Calculated properties

Within DFT-HSE06, CsRbNiCl4 (P21/m) is found to have a max. abs. magnetic moment per Ni atom (within atomic spheres) of 1.67 Bohr magnetons.

Cl$_{3}$MnO (P4$_{2}$/mnm, no. 136) was studied in DFT-HSE06, where its max. abs. magnetic moment per Mn atom (within atomic spheres) equals 2.62 Bohr magnetons, its max. abs. magnetic moment per O atom (within atomic spheres) equals 0.62 Bohr magnetons and its max. abs. magnetic moment per Cl atom (within atomic spheres) equals 0.19 Bohr magnetons.